{"compound": "diamond cubic Si", "space_group": "Fd-3m", "system": "vacancy of Si, net spin 1 μB at charge +1 and 0 μB at charge 0", "method": "DD-r2SCAN", "remark": "the spin is unsure; a lower electronic state was found; may be wrong, to judge by measurements; from an extrapolated curve; such barriers missed their lab check, and real ones can be far lower", "electron capture barrier E_b (classical, CCD, initial charge state q = +1) [eV]": 0.22, "Marcus activation energy for electron capture by the defect in charge state +1 [eV]": 0.14, "classical hole capture barrier at charge 0 from the configuration coordinate diagram [eV]": 0.01, "E_b (Marcus), hole capture, q = 0 [eV]": 0.02}
{"compound": "Ca₂Cu", "space_group": "Pnma", "system": "r2SCAN cell and atomic positions, with c > a > b", "method": "DFT (PBEsol)", "remark": "without dispersion, so weakly bound layers or chains may lie too far apart", "G/A (ballistic) across (111) [×10¹⁵ S/m²]": 0.354}
{"compound": "the gas-phase reaction SiCl3N(C(CH3)(NCH(CH3)2))(CH(CH3)2) → CH3CH(CH3)NC(CH3)NC(CH3)CH3 + SiHCl3", "method": "RPBE//PBE0-D3(BJ)", "remark": "the same calculation in ωB97M-V missed its lab check on main-group barriers", "activation enthalpy ΔH‡ at 298 K, one step [kJ mol⁻¹]": 199.3}
{"compound": "V_O defect in the interface region of a-Al₂O₃ on a-InGaZnO₄", "system": "interface 1, depth 0.6 Å into a-Al₂O₃, first shell of 3 Al, Fermi energy at the a-InGaZnO₄ VBM, molecular O₂ as reference", "method": "HSE06 hybrid DFT", "remark": "one site in one model; not converged with the cell's size; a lower structure may be missing; not checked against measurements", "formation energy (q = +2) [eV]": -2.17}